Computed values

compound; symmetry; system; measured; functional; result
TaNb4VN6; P4/mmm; at 10 GPa; -; TPSS; "density of states within about 0.4 eV of the Fermi energy 0.479 states/eV per atom; spin polarisation near the Fermi level 7.50 %; largest atomic spin magnetic moment 1.029 Bohr magnetons"
MoWO5; I4mm; on the lattice of HfWO5; -; vdW-DF-cx; density of states within about 0.2 eV of the Fermi energy 0.442 states/eV per atom
ScInAlN3; Imm2; -; -; PBE; hole effective mass mh* harmonically averaged over directions 0.496 m_0
ordered Si2.5Ge0.5Sb4; Pm; -; -; PET-OMAD-S (machine-learned potential); wavenumber of the lowest-lying optical phonon at the Brillouin zone centre (negative if imaginary) -32.18 cm^-1
Zr2As3PS12; Pm; +0.75% shear strain between [001] and [010]; -; PBE; wavenumber of the lowest-lying optical phonon at the Brillouin zone centre (negative if imaginary) 50.29 cm^-1
Cs2PbSiO4; P-3m1; -; -; PW91; calculated electronic band gap 0.00 eV
Fe2CoPdNi4; Pmmm; -; -; PET-OMat-S (machine-learned potential); formation energy from the elements -0.05 eV atom⁻¹
FeCoB2; Amm2; +1.5% shear strain between [001] and [100]; -; PBE; "density of states within about 0.2 eV of the Fermi energy 0.629 states/eV per atom; average electron speed at the Fermi level 2.055 10⁵ m/s; spin polarisation near the Fermi level -30.60 %; largest atomic spin magnetic moment 0.984 Bohr magnetons; ΔE vs. the undeformed cell 1.035 meV per atom; shear stress σs 2.824 GPa"
BaCr2SnO6; P4/mmm; -; -; PBEsol; "ρ 6.681 g cm⁻³; mean nearest-neighbor separation 2.062 Å; a-axis length 3.874 Å; c-axis lattice parameter 7.553 Å; mean bond length between the Cr site and its 6 nearest neighbours 1.921 Å"
TiTaRuCu; F-43m; at 6 GPa; -; PBE; "a-axis length 6.184 Å; ρ 11.05 g cm⁻³; mean nearest-neighbor separation 2.678 Å; smallest first-neighbour distance of copper 2.678 Å; maximum first-shell Cu–neighbour separation r_max 2.678 Å; ΔV/V -2.883 %"
Lu2O3; P-4m2; -; Lu2O3 (cubic, Ia-3): band gap 5.8 eV; PBEsol; calculated electronic band gap 1.09 eV
ScZnGaO4; R3m; -; -; MACE-MPA-0 (machine-learned potential); formation energy from the elements -2.47 eV atom⁻¹